formula, symmetry, system, method, result, lab value
CuAlTe2, I-42d, -, PBEsol+U, mean electronic dielectric constant ε∞ 8.991; orientationally averaged refractive index in the long-wavelength limit 2.998, refractive index = 3.3 (chalcopyrite)
Ir3Li, P4/mmm, -, DFT (r2SCAN), ρλ along the c-axis 9.214 10⁻¹⁶ Ω m², -
rhombohedral CsInO2, R-3m, with the lattice vectors of RbInO2, M06-HF, calculated energy gap 11.1 eV, -
rhombohedral NaGaO2, R-3m, +3% biaxial (0001) strain at constant perpendicular cell length, hybrid DFT (HSE06), calculated min. direct gap 4.704 eV; energy relative to the unstrained structure 21.77 meV/atom; average of the two in-plane principal stresses (tension taken as positive) 10.65 GPa, -